DFT results

According to DFT (r2SCAN), an In atom (bonded to 5 O; to 6 O without the defect; 2.73 Å from the defect) at an O vacancy (charge 0; the missing O was bonded to 2 In, 1 Ga and 1 Zn; nearest metals Zn at 1.8 Å, In at 1.9 Å, In at 2.7 Å, Ga at 3.3 Å and Ga at 3.5 Å) in InGaZnO$_{4}$ (amorphous, quench rate = 270 K/ps) (remark: not checked against measurements; a learned potential made the glass; includes a lasting rearrangement of the glass; with the core hole its sign may differ) has an initial-state contribution to the In 1s binding energy shift from the average over In atoms in the defect-free film of 0.34 eV and an In 1s BE shift (initial state only, same atom, defective minus pristine) of 0.00 eV.